DFT results

- ordered Hf0.25Zr0.5Ti0.25O2 (#6), +2% biaxial strain in the (001) plane: DFT-r2SCAN strain energy per atom 4.894 meV atom⁻¹, direction-averaged in-plane stress σ_ip (positive for tension) 1.974 GPa